1. YIn$_2$N$_3$ (yttrium indium nitride) [C2/c]: LDA (remark: doubtful) direction-averaged hole mass m$_h$ (harmonic mean) 0.617 m_0
2. HfZrCl8 [P-1], -2.4% biaxial strain in the (100) plane: PBE+D3(BJ) distance from Cl to its farthest first-shell neighbor 2.669 Å, out-of-plane strain normal to (100) 2.880 %
3. Pt6AgIn [P4/mmm], +2% biaxial strain in the (110) plane: SCAN D(E) averaged from about 0.2 eV below to about 0.2 eV above E$_F$ 0.898 states/eV per atom
4. BiSbSeTe$_2$, nanosheet, in-plane ε$_{xx}$ = ε$_{yy}$ = -3%: PBE0@PBE computed E$_g$^dir 2.099 eV